Simulation summary

Formula & Symmetry & Functional & Remark & Reciprocal of the direction-averaged inverse hole effective mass [m0] \\
\hline
GaB3N2P2 & P-6m2 & r²SCAN+rVV10 & doubtful: the gap is so narrow that the bands may be inverted & 0.200 \\